Computed values

We ran r2SCAN on H interstitial in amorphous InGaZnO₄ (168-atom supercell, sample 7, EF at the CBM, referenced to ½H₂) (remark: a learned potential made the glass; the activation energy is too high, to judge by measurements) and found that its combined formation (lowest) and long-range migration energy, E_f + Eb, in the +1 charge state is -0.18 eV.

When interstitial H in amorphous In-Ga-Mg oxide (In:Ga:Mg = 1:1:1) (154-atom sample no. 1, Fermi level at the conduction band minimum, against ½H2) is calculated with HSE06 (remark: a learned potential made the glass; the activation energy is too high, to judge by measurements on In-Ga-Zn oxides; corrected for the glass's own relaxation), the combined formation (lowest) and long-range migration energy, E_f + Eb, in the +1 charge state is 0.68 eV.

We ran HSE06 (relaxed in HSE06) on H interstitial in 3:1:2 (In:Hf:Zn) amorphous In-Hf-Zn oxide (145-atom supercell, sample 1, EF at the CBM, referenced to ½H₂) (remark: a learned potential made the glass; the activation energy is too high, to judge by measurements on In-Ga-Zn oxides) and found that its combined formation (lowest) and long-range migration energy, E_f + Eb, in the +1 charge state is 0.40 eV.

When H interstitial in amorphous In-Ga-O (In:Ga = 1:1) (180-atom supercell, sample 5, EF at the CBM, referenced to ½H₂) is calculated with HSE06 (remark: a learned potential made the glass; the activation energy is too high, to judge by measurements), the combined formation (lowest) and long-range migration energy, E_f + Eb, in the +1 charge state is 0.23 eV.